formula, space group, case, method, remark, result
corundum (aluminum oxide), -, "Fe interstitial, net spin 1 μB at charge -1 and 2 μB at charge -2", DFT (r2SCAN), one charge is never the lowest (negative U); the spin is unsure, ΔQ (-1/-2) 6.06 amu^½ Å; maximum ionic displacement between the -1 and -2 charge states 0.64 Å
4H-SiC, P63mc, "As on Si's site next to Cl on C's site, on the hexagonal site of C and the hexagonal site of Si, net spin 0 μB at charge +2 and 1 μB at charge +1, in a metastable form at charge +2", DD-r2SCAN, depends on the cell's size, ΔQ (+2/+1) 1.47 amu^½ Å; maximum ionic displacement between the +2 and +1 charge states 0.25 Å